formula  space group  case  method  remark  result
clean Si(111)-2×2 with adatoms  -  band of the rock of BH2 bonded to Si (one mode per cell) at the reacting site after the step BH3(g) → BH2* + H* (at an adatom and the nearest rest atom (bare Si and bare Si)), lateral cell size 1.5 nm²  rev-vdW-DF2  not checked against measurements; the product may have lower forms  surface-normal component of the infrared intensity per cell 0.0 km/mol
alpha-quartz SiO2  P3221  As on O's site, net spin 0 μB at charge +3 and 1 μB at charge +2  r2SCAN  it has rearranged away from the named sites; an unsure charge correction; a lower state was found; such values missed their lab check  luminescence band width at 0 K for capture of an electron by the defect with charge +3 0.60 eV
amorphous InGaZnO_x (In/Ga/Zn molar ratio 3/2/1)  -  O atom (bonded to 1 In, 1 Ga and 1 Zn; 3.77 Å from the defect) at an O vacancy holding one H (charge -1; as H on metal; the missing O was bonded to 2 In and 1 Zn; nearest metals In at 2.0 Å, Zn at 2.3 Å, In at 2.5 Å, Ga at 2.8 Å and Ga at 3.4 Å)  LAK on r²SCAN geometries  such values missed their lab check; a learned potential made the glass; it may ionize in a larger cell; metals trap two of the electrons, and in HSE06 such forms are almost never as stable as charge +1  ¹⁷O quadrupolar coupling constant C_Q -3.22 MHz
acetic acid adsorbed on hydroxylated monoclinic HfO2(-111), with 2.3 terminal OH and 2.3 bridging OH per nm²  -  non-dissociative adsorption, θ = 0.76 nm⁻²  RPA@PBEsol//r²SCAN+rVV10  not checked against measurements; at best metastable, as a reacted form is lower in r2SCAN+rVV10  adsorption energy (negative if bound) -1.43 eV